Computed values

## melt-quenched amorphous (In₂O₃)₀.₇₅₇(SnO₂)₀.₁₀₈(Ga₂O₃)₀.₀₄₅(ZnO)₀.₀₉
r2SCAN results
remark: a learned potential made the glass
static dielectric constant: 16.686

## melt-quenched amorphous Sn₁₄Se₈₆ (at.%)
r2SCAN results
remark: a learned potential made the glass
static dielectric constant: 10.508

## melt-quenched amorphous Si₇₆N₂₄ (at.%, 2.463 g/cc)
r2SCAN results
remark: a learned potential made the glass
static dielectric constant: 13.316

## melt-quenched amorphous Ge₂₂Si₃₈Te₄₀ (at.%)
r2SCAN results
remark: a learned potential made the glass
static dielectric constant: 16.299

## amorphous Hf72Al17Zr11 oxide
r2SCAN results
remark: a learned potential made the glass
static dielectric constant: 18.981

## amorphous As34Ge29Te37
r2SCAN results
remark: a learned potential made the glass
static dielectric constant: 23.069

## melt-quenched amorphous (TiO₂)₀.₇₁₈(Ta₂O₅)₀.₂₈₂
r2SCAN results
remark: a learned potential made the glass
static dielectric constant: 25.118

## melt-quenched amorphous (B₂O₃)₀.₃₅₈(Al₂O₃)₀.₂₆₈(GeO₂)₀.₃₇₄
r2SCAN results
remark: a learned potential made the glass
static dielectric constant: 6.131

## melt-quenched amorphous (La₂O₃)₀.₃₇₇(ZrO₂)₀.₄₆₂(Al₂O₃)₀.₁₆₂
r2SCAN results
remark: a learned potential made the glass
static dielectric constant: 22.640

## melt-quenched amorphous B₅₉H₄₁ (1.820 g/cc)
r2SCAN results
remark: a learned potential made the glass
static dielectric constant: 7.898

## melt-quenched amorphous (TiO₂)₀.₇₂₉(Ta₂O₅)₀.₁₀₅(HfO₂)₀.₁₆₆
r2SCAN results
remark: a learned potential made the glass
static dielectric constant: 25.338

## melt-quenched amorphous As₃₉S₆₁ (at.%)
r2SCAN results
remark: a learned potential made the glass
static dielectric constant: 8.197

## melt-quenched amorphous (Al₂O₃)₀.₄₁₈(SiO₂)₀.₅₈₂
r2SCAN results
remark: a learned potential made the glass
static dielectric constant: 6.331

## melt-quenched amorphous Ga₂₀Sb₂₁Te₁₀Se₄₉ (at.%)
r2SCAN results
remark: a learned potential made the glass
static dielectric constant: 18.959

## melt-quenched amorphous (Ta₂O₅)₀.₅₁(Ga₂O₃)₀.₄₉
r2SCAN results
remark: a learned potential made the glass
static dielectric constant: 13.181

## melt-quenched amorphous (SiO₂)₀.₃(TeO₂)₀.₇
r2SCAN results
remark: a learned potential made the glass
static dielectric constant: 17.545